Calculated properties

La4Ru2Zn (R-3m) was studied in r²SCAN, where its NN Ru–Zn separation equals 2.58 Å and its NN La–Ru separation equals 2.96 Å.

Within r²SCAN, SrMgB12 (P4/mmm) is found to have a DOS effective mass md* of the conduction band of 0.45 m_0, an effective density of states for electrons at T = 300 K of 7.6e+18 cm^-3, an E_CB2 − E_CB1 of 1.47 eV, an effective mass of holes of 0.32 m_0, a hole DOS effective mass of 1.1 m_0 and an effective density of states in the valence band at 300 K of 2.7e+19 cm^-3.

Within r2SCAN+rVV10, tetragonal Pt(NH3)4Cl2 (I4/mmm, no. 139) is found to have a computed direct band gap with SOC of 3.02 eV.

hexagonal Eu2O3 was studied in r²SCAN, where its valence band edge splitting ΔEv between spin channels equals 1.03 eV and its opposite-spin conduction band edge above the CBM equals 3.65 eV.